Calculations on the O-S pair (interstitial O and S on Ru's site) in Ru in P63/mmc (96-site supercell, 3.34 Å apart, sharing no host neighbours, O beside 4 Ru) with r2SCAN yield a displacement of S off the lattice site of 0.51 Å.